Simulation summary

| Formula | Symmetry | System | Functional | Result |
|---|---|---|---|---|
| trigonal ZrY2N3 | P-3m1 | - | r2SCAN | electrical resistivity of a square nanowire 8 nm wide at room temperature (r2SCAN, with any SOC correction) 36.0 μΩ·cm; τ_Drude (300 K, r2SCAN, SOC-corrected where applicable) 10.6 fs; Ziman resistivity ρe-ph at T = 77 K (r²SCAN plus SOC correction, if any) 1.32 μΩ·cm; ωp (r2SCAN + SOC correction, if any) 4.68 eV; (1/ρ)(dρ/dT) of the phonon-limited resistivity at room temperature in r2SCAN with any SOC correction 0.464 % per K; resistivity anisotropy ρ_max/ρ_min 1.86 |
| trigonal AlMoSi | P3212 | - | r2SCAN | electrical resistivity of a square nanowire 8 nm wide at room temperature (r2SCAN, with any SOC correction) 37.4 μΩ·cm; τ_Drude (300 K, r2SCAN, SOC-corrected where applicable) 11.5 fs; Ziman resistivity ρe-ph at T = 77 K (r²SCAN plus SOC correction, if any) 4.32 μΩ·cm; ωp (r2SCAN + SOC correction, if any) 3.00 eV; temperature coefficient of resistivity (TCR) due to electron-phonon scattering at room temperature 0.404 % per K; ρ_max/ρ_min over directions (r2SCAN, SOC-corrected where applicable) 2.45 |
| monoclinic Ni4Sr3As4 | C2/m | spin-orbit: if heavy | r2SCAN | electrical resistivity of a square nanowire 8 nm wide at room temperature (r2SCAN, with any SOC correction) 69.2 μΩ·cm |
| tetragonal Zr4MgN5 | I4/m | - | r2SCAN | electrical resistivity of a square nanowire 8 nm wide at room temperature (r2SCAN, with any SOC correction) 18.4 μΩ·cm; τ_Drude (300 K, r2SCAN, SOC-corrected where applicable) 7.6 fs; Ziman resistivity ρe-ph at T = 77 K (r²SCAN plus SOC correction, if any) 1.46 μΩ·cm; ωp (r2SCAN + SOC correction, if any) 5.86 eV; (1/ρ)(dρ/dT) of the phonon-limited resistivity at room temperature in r2SCAN with any SOC correction 0.446 % per K; ρ_max/ρ_min over directions (r2SCAN, SOC-corrected where applicable) 1.97 |